Calculated properties

Task: estimate the rev-vdW-DF2 result for V2TeSe6 [C2/m].
Answer: average DOS within approximately ±0.2 eV of the Fermi level 0.600 states/eV per atom, spin polarization near EF 12.56 % and maximum spin magnetic moment on a single atom 0.608 μ_B

Task: estimate the r2SCAN result for CuInPd2 [P4/mmm, tetragonal].
Answer: average DOS within approximately ±0.2 eV of the Fermi level 0.207 states/eV per atom and average band velocity magnitude at EF 6.291 10⁵ m/s

Task: estimate the SOGGA result for Au3In [Pmmn, orthorhombic].
Answer: average DOS within approximately ±0.2 eV of the Fermi level 0.300 states/eV per atom

Q: What does PBEsol give for Ru3Ga [Pm-3m] (on the lattice of Fe3Ga)?
A: The average DOS within approximately ±0.2 eV of the Fermi level is 1.123 states/eV per atom, the average band velocity magnitude at EF is 3.412 10⁵ m/s, the Voigt–Reuss–Hill shear modulus is 116.1 GPa, the VRH-averaged elastic modulus E is 324.3 GPa, the C11 is 607.7 GPa and the C12 is 478.9 GPa.

Task: estimate the HSE06 result for BaCuHO [P4/nmm, tetragonal].
Answer: average DOS within approximately ±0.2 eV of the Fermi level 0.016 states/eV per atom

Task: estimate the LDA result for Nb5Ni2 [I4/mmm, tetragonal] (on the lattice of Nb5Pd2).
Answer: average DOS within approximately ±0.2 eV of the Fermi level 1.127 states/eV per atom

Task: estimate the PBEsol result for LaInH6 [R-3m] (on the lattice of LaRhH6).
Answer: average DOS within approximately ±0.2 eV of the Fermi level 0.120 states/eV per atom

Q: What does PBEsol+SOC give for Fe2SiZn [P4/mmm, tetragonal] (+4.5% uniaxial strain along [001])?
A: The average DOS within approximately ±0.2 eV of the Fermi level is 0.994 states/eV per atom, the maximum spin magnetic moment on a single atom is 0.743 μ_B and the maximum absolute site-resolved orbital moment m_orb is 0.032 μ_B.